Computed values

When the gas-phase dissociation Ga(CH2Ph)Cl2 → Ga(CH2Ph)Cl + Cl is calculated with B2GP-PLYP-D3(BJ)//ωB97X-D3(BJ) (remark: not checked against measurements), the bond dissociation energy at 0 K is 4.27 eV. We ran HISS on interstitial hydrogen near the interface between amorphous HfO2 and the underlying amorphous InGaZn4O7 (depth of 1.6 Å in amorphous InGaZn4O7 from interface 2, 1 O neighbor(s) in charge state +1, 1 Hf and 2 Zn neighbor(s) in charge state -1, E_F = E_VBM of a-InGaZn4O7, referenced to molecular H2) (remark: one site in one model; its depth differs with its charge; not checked against measurements) and found that its formation energy (charge -1) is 4.78 eV. When beta-Ta2H is calculated with optB88-vdW//rev-vdW-DF2 (remark: not checked against measurements), the harmonic free energy of formation at 200 °C (from solid Ta and H2 gas at 1 bar) is -0.002 eV/atom, the harmonic free energy of formation at 300 °C (from solid Ta and H2 gas at 1 bar) is 0.025 eV/atom and the harmonic free energy of formation at 400 °C (from solid Ta and H2 gas at 1 bar) is 0.052 eV/atom. When W_i in ferroelectric LiTaO3 (space group R3c, rhombohedral) is calculated with r2SCAN with HSE06 band edges (remark: a lower state may be missing; spin-orbit coupling matters here, and is left out; less sure for a partly filled d or f shell; the host's gap is unsure), the transition level above valence band (+1/0) is 4.56 eV and the transition level below conduction band (+1/0) is 0.88 eV. When free-standing wz-GaN(11-20) (bulk space group P6_3mc, thickness of 10 cation layers) (adsorbate density 3 H2O/29 Å² on each face) is calculated with r2SCAN+rVV10 (remark: not checked against measurements), the polar displacement in the film's middle as a share of the bulk's (along the bulk's direction) is 100 %, the polar displacement of the cations relative to the anions in the film's middle (in-plane magnitude) is 0.641 Å and the polar displacement of the cations relative to the anions in the film's middle (out-of-plane magnitude) is 0.000 Å. When the initial uptake of bis(cyclopentadienyl)ruthenium after the inhibitor butanal (100 Pa; a layer with a one-molecule gap in each cell wherever it stays) on bare Ru(0001) surface versus a methylated amorphous SiO2 surface used to model SiOCH, with 2.8 Si-CH3 and 1.4 OH per nm² (partial pressure of the precursor: 10 Pa) is calculated with transition-state theory on optB88-vdW//r2SCAN+rVV10 (no better than guessing on published processes) (remark: r2SCAN+rVV10 missed its lab check on sticking probabilities; first steps on ideal surfaces, not a film's selectivity; one patch of a glass that a learned potential made; the slab may have a lower form; this approach missed its lab check on selectivity; uptake on Ru(0001) may be too high; uptake on SiOCH may be too low), the log10 of the uptake rate on Ru(0001) over that on SiOCH (150 °C) is 19.1, the log10 of the uptake rate on Ru(0001) over that on SiOCH (250 °C) is 15.3 and the log10 of the uptake rate on Ru(0001) over that on SiOCH (350 °C) is 12.8. We ran RPBE//rev-vdW-DF2 on the reaction SiCl3F* → SiCl2F* + Cl* on Si-terminated hexagonal MoSi2(10-11) (remark: not checked against measurements) and found that its reaction energy (each species adsorbed separately) is -0.25 eV. When the reaction ZnCl* + H* → Zn* + HCl* on Ni(111) is calculated with r2SCAN+rVV10//rev-vdW-DF2 (remark: this method puts whole depositions too far uphill), the reaction energy (each species adsorbed separately) is 1.71 eV. When Ti substituting for Si at the coincidence interface of C54 TiSi2(001) with Si-terminated 3C-SiC(111) (one antisite atom per 0.59 nm², matched at 3:7 surface cells, rotated by 10.7°, SiC strained by 1.6% and 1%, with a the shortest axis and c the longest) is calculated with RPBE (remark: the same calculation in r2SCAN missed its lab check; an idealized interface, with no sites tried inside the SiC), the Rice-Wang change in the work of separation per antisite atom (negative if embrittling) (antisite atom on the TiSi2 fracture surface) is 0.41 eV. We ran r2SCAN+rVV10 on an F atom (in F5W; bonded to W, and to Ga of the surface) of the adsorbed product of the step O-H* + WF6 → O-WF5* + HF on amorphous InGaZnO4 surface at a coverage of 6.9 OH per nm² (adsorbed at an areal density of 0.86/nm²) (remark: one small patch, and a learned potential made the glass; the surface is metastable, as it has a lower form; the product may have lower forms) and found that its bond length F-W is 2.12 Å, its bond length F-Ga (to the surface) is 1.94 Å and its height above the adsorbate-free surface's top heavy atom is 0.5 Å. When an In atom (bonded to 5 O; 3.26 Å from the defect) at interstitial H (charge -1; as a hydroxyl; nearest metals Ga at 2.4 Å, In at 2.4 Å, Zn at 2.5 Å, Zn at 2.7 Å and In at 3.1 Å) in amorphous In-Ga-Zn-O (In:Ga:Zn = 2:2:1) is calculated with r2SCAN (remark: not checked against measurements; a learned potential made the glass; metals trap two of the electrons, and in HSE06 such forms are almost never as stable as charge +1; includes a lasting rearrangement of the glass; without the cell's charged background, about 0.2 eV higher per unit of positive charge; with the core hole its sign may differ), the initial-state In 1s binding-energy shift (relative to its element's mean in the defect-free film) is 0.13 eV and the initial-state In 1s binding-energy shift (relative to the same atom without the defect) is -0.03 eV. We ran harmonic transition-state theory on RPBE//rev-vdW-DF2 on the IrF dissociation step (IrF(a) → Ir(a) + F(a)) on Ir(211) with an existing boron adlayer of 16.4 atoms/nm² (1.09 nm² surface supercell) (remark: the saddle has no imaginary mode on a rigid slab; the surface itself rearranges) and found that its log10 of the forward rate constant in s⁻¹ (200 °C) is 3.8, its log10 of the forward rate constant in s⁻¹ (300 °C) is 5.2 and its log10 of the forward rate constant in s⁻¹ (400 °C) is 6.2. When Al(N(CH3)2)(C2H5)(ad) dissociation to Al(N(CH3)2)(ad) + C2H5(ad) over Al3Ti(110) with Al termination is calculated with r2SCAN+rVV10//rev-vdW-DF2 (remark: the same calculation in rev-vdW-DF2 missed its lab check; the top lies below the separated reactants or products), the activation barrier from the adsorbed reactant is 0.97 eV. We ran B2GP-PLYP-D3(BJ)//ωB97X-D3(BJ) on the gas-phase dissociative ionization e⁻ + AlMe(hfac) → Al(hfac)⁺ + CH3 + 2 e⁻ (hfac: hexafluoroacetylacetonato) (remark: not checked against measurements) and found that its thermochemical threshold energy at 0 K is 10.66 eV. When the gas-phase dissociation SbH2F → SbHF + H is calculated with CCSD(T)//ωB97X-D3(BJ) (remark: not checked against measurements), the bond dissociation energy at 0 K is 2.75 eV. When gaseous HfCl2(OH) (name: dichloro(hydroxo)hafnium) is calculated with binary-encounter-Bethe (BEB) theory on Hartree-Fock orbitals with an ωB97M-V threshold (remark: not checked against measurements; Hartree-Fock's electronic state may differ from DFT's), the total electron-impact ionization cross section at 8 eV is 0.0596 Å², the total electron-impact ionization cross section at 10 eV is 0.359 Å², the total electron-impact ionization cross section at 12 eV is 0.621 Å², the total electron-impact ionization cross section at 15 eV is 1.89 Å², the total electron-impact ionization cross section at 20 eV is 4.82 Å² and the total electron-impact ionization cross section at 30 eV is 8.50 Å².